{"compound": "O-site Cl dopant in amorphous InGaZnO (In/Ga/Zn = 4/2/3)", "method": "HSE06 (relaxed in HSE06)", "remark": "a learned potential made the glass; not checked against measurements", "standard deviation over sites of the reaction energy for filling the O vacancy from ½Cl₂ (charge +2 when empty, +1 when filled, Fermi level at the CBM) [eV]": 0.51}
{"compound": "O-site F dopant in amorphous InGaZnO (In/Ga/Zn = 1/1/2)", "method": "DFT (r2SCAN)", "remark": "a learned potential made the glass; not checked against measurements", "standard deviation over sites of the reaction energy for filling the O vacancy from ½F₂ (charge 0 when empty, +1 when filled, Fermi level at the CBM) [eV]": 0.31}